| Crystal | Case | Method | Remark | Result |
|---|---|---|---|---|
| adsorbed WF6 on clean GaP(110) | molecular adsorbate, areal density 0.80 nm⁻² | r²SCAN+rVV10 | this method missed its lab check | adsorption energy (negative if bound) -0.76 eV |
| AlH2(iPr-amd) adsorbed on Al-terminated NiAl(100) | iPr-amd: N,N'-diisopropylacetamidinate | RPBE//rev-vdW-DF2 | the same calculation in rev-vdW-DF2 missed its lab check; some starts fell apart, so it may be short-lived | adsorption energy E_ads (negative = bound) -0.83 eV; energy of formation from Al(s), CH4(g), NH3(g) and H2(g) 7.11 eV |
| Zr(NEtMe)4 adsorbed on Ge(100)-(2×1), with one OH and one H on each dimer, and every OH on the same side of the row | molecular adsorbate, areal density 0.39 nm⁻² | ωB97M-V//r²SCAN+rVV10 | not checked against measurements; at best metastable, as a reacted form is lower in r2SCAN+rVV10 | adsorption energy (negative if bound) -1.35 eV |
| SiH4 adsorbed on Rh(211) precovered with 1.7 acac per nm² | 1.78 nm² cell, acac: acetylacetonate | r²SCAN+rVV10//rev-vdW-DF2 | the same calculation in rev-vdW-DF2 missed its lab check on clean surfaces; an adsorbed state may be short-lived; only a state on top of the layer, and a chemisorbed one may have been missed; it may split as it lands; the slab's lower magnetic state isn't used | adsorption energy E_ads (negative = bound) -0.27 eV |
| tBuNH2 adsorbed on bare monoclinic HfO2(-111) | molecular adsorbate, areal density 0.76 nm⁻² | ωB97M-V//r²SCAN+rVV10 | - | adsorption energy (negative if bound) -1.81 eV |
| Cl-covered (6.9 atoms/nm²), Al/Rh-terminated RhAl(110) surface with one I adatom added | surface cell area 1.01 nm² | RPBE//rev-vdW-DF2 | the same calculation in rev-vdW-DF2 missed its lab check on clean surfaces | adsorption energy E_ads (negative = bound) -1.65 eV; E_ads − E_ads(clean surface), positive if weaker 0.88 eV |
| hexafluorobutadiene adsorbed on 4H-SiC(0001), with one H on each top Si atom | molecular adsorbate, areal density 1.02 nm⁻² | HSE06-D3//r²SCAN+rVV10 | not checked against measurements | adsorption energy (negative if bound) -0.33 eV |
| SiH3N(CH3)2 adsorbed on Ni-terminated δ-Ni2Si(100) (axes b < a < c) precovered with 13.4 Si per nm² | 1.05 nm² cell | r²SCAN+rVV10//rev-vdW-DF2 | the same calculation in rev-vdW-DF2 missed its lab check on clean surfaces; the surface itself rearranges | adsorption energy E_ads (negative = bound) -1.29 eV |
| RhF5 adsorbed on silicon-terminated RhSi(011) with the MnP structure (lattice axes b < a < c) and a precoverage of 7.6 F per nm² | surface cell area 1.58 nm² | optB88-vdW//rev-vdW-DF2 | the same calculation in rev-vdW-DF2 missed its lab check on clean surfaces; the surface itself rearranges; the layer rearranges into a higher form than its reference, and a lower one may exist; an adsorbed state may be short-lived; the search may have missed a lower arrangement of the layer | adsorption energy E_ads (negative = bound) -4.45 eV; E_ads − E_ads(clean surface), positive if weaker 2.52 eV |
| CHF3 adsorbate on a substrate-free WS2 monolayer | molecular adsorbate, areal density 0.72 nm⁻² | HSE06-D3//r²SCAN+rVV10 | not checked against measurements | adsorption energy (negative if bound) -0.21 eV |
| SiH2I2 adsorbed on Ni-precovered (15.6 nm⁻²) Si-terminated NiSi2(111) | surface cell area 1.15 nm² | RPBE//rev-vdW-DF2 | the same calculation in rev-vdW-DF2 missed its lab check on clean surfaces; an adsorbed state may be short-lived; it may split as it lands | adsorption energy E_ads (negative = bound) -1.29 eV |
| HNMe2 adsorbed on bare α-Al2O3(1-102) | molecular adsorbate, areal density 0.82 nm⁻² | rev-vdW-DF2//r²SCAN+rVV10 | - | adsorption energy (negative if bound) -1.87 eV |